Hg4AsP7 (space group P1)
functional: DFT-PBEsol
heat of formation: 0.01 eV per atom

PbSi₄O₉ (space group C2, monoclinic)
functional: DFT-HSE06
heat of formation: -2.59 eV per atom

Sc₂NO (space group R3̄m, rhombohedral)
functional: BEEF-vdW
heat of formation: -2.53 eV per atom

ScGa2AlN4 (space group I-4)
functional: DFT-HSE06
remark: doubtful: it includes the strain energy of another functional's geometry
heat of formation: -1.03 eV per atom

Ba₃SiSe₂S₂O (space group Cm, monoclinic)
functional: MACE-MPA-0 (machine-learned potential)
heat of formation: -1.85 eV per atom

Ni₃La₂Ge (space group P6̄m2, hexagonal)
functional: SevenNet-l3i5 (machine-learned potential)
heat of formation: -0.53 eV per atom

AgSbS (space group C2/m, monoclinic)
functional: DFT-r2SCAN
heat of formation: -0.06 eV per atom

Ga₃In₃Sb₂P₄ (space group Cm, monoclinic)
functional: PET-MAD-S 1.6 (machine-learned potential)
heat of formation: -0.30 eV per atom

SnPt₂Sc (space group P6₃/mmc, hexagonal)
functional: WC
remark: doubtful: it includes the strain energy of another functional's geometry
heat of formation: -0.96 eV per atom

InZrHf₂C (space group P4/mmm, tetragonal)
functional: rev-vdW-DF2
remark: doubtful: it includes the strain energy of another functional's geometry
heat of formation: -0.56 eV per atom

Cu3TaSe3Te (space group R3m)
functional: DFT-PBEsol
heat of formation: -0.41 eV per atom

CaNbNO2 (space group P4mm)
functional: MACE-MPA-0 (machine-learned potential)
heat of formation: -2.26 eV per atom

Ir₆WTa (space group P6̄m2, hexagonal)
functional: DFT-PBEsol
heat of formation: -0.53 eV per atom

In₄NP₃ (space group P4̄m2, tetragonal)
functional: DFT-r2SCAN
heat of formation: -0.21 eV per atom

InLuY₂Mg₂ (space group P3̄m1, trigonal)
functional: DFT (LDA)
heat of formation: -0.27 eV per atom

Cd₅SSe₃Te (space group Imm2, orthorhombic)
functional: DFT-r2SCAN
heat of formation: -0.72 eV per atom

In2Ga3P4Sb (space group R3m)
functional: SOGGA
heat of formation: -0.17 eV per atom

Pb₂C (space group I4̄m2, tetragonal)
functional: MS-B86bl
heat of formation: 1.10 eV per atom

Cd₂Hg₂MgS₅ (space group Imm2, orthorhombic)
functional: LAK
remark: doubtful: it includes the strain energy of another functional's geometry
heat of formation: -0.73 eV per atom

Mg₂CaNSb (space group P4/mmm, tetragonal)
functional: MS2
heat of formation: -0.80 eV per atom

Pt₅Ru (space group C2/m, monoclinic)
functional: BEEF-vdW
heat of formation: 0.02 eV per atom

GaZnCuSe₃ (space group Cm, monoclinic)
functional: PET-MAD-S 1.6 (machine-learned potential)
heat of formation: -0.66 eV per atom

BaHgF4 (space group P4/mmm)
functional: DFT (LDA)
heat of formation: -2.78 eV per atom

CrTiNa₂Se₄ (space group P2/m, monoclinic)
functional: TM
heat of formation: -1.04 eV per atom

Ge₆S₅Te (space group C2/m, monoclinic)
functional: DFT-PBEsol
heat of formation: -0.22 eV per atom

Ga₂Hg₂Sr (space group I4/mmm, tetragonal)
functional: r2SCAN+rVV10
heat of formation: -0.37 eV per atom

HgLaS₂ (space group Pmma, orthorhombic)
functional: MACE-MPA-0 (machine-learned potential)
heat of formation: -1.13 eV per atom

Nb₃TaPN₃ (space group Cm, monoclinic)
functional: MS0
remark: doubtful: it includes the strain energy of another functional's geometry
heat of formation: -0.90 eV per atom

EuMg2Au (space group Cmcm)
functional: PET-OMat-S (machine-learned potential)
heat of formation: -0.52 eV per atom

Sc₂SSeTe (space group P2₁/m, monoclinic)
functional: HSE06+D3(BJ)
remark: doubtful: it includes the strain energy of another functional's geometry
heat of formation: -1.83 eV per atom

ZnMg₃N (space group Pm3̄m, cubic)
functional: SevenNet-0 (machine-learned potential)
heat of formation: -0.32 eV per atom

Au₂YAs₂ (space group P3̄m1, trigonal)
functional: optB88-vdW
heat of formation: -0.53 eV per atom